DFT results

* NH4MnPO4·H2O (#62): r2SCAN+U+rVV10 net magnetic moment 0.00 μB per atom
* Mn2Cu4InSn (#166): DFT (r2SCAN) net magnetic moment 1.01 μB per atom
* SrLa2Ga2 (#127): DFT (r2SCAN) net magnetic moment 0.00 μB per atom
* CaCuIrO5 (#2): r2SCAN+U net magnetic moment 0.00 μB per atom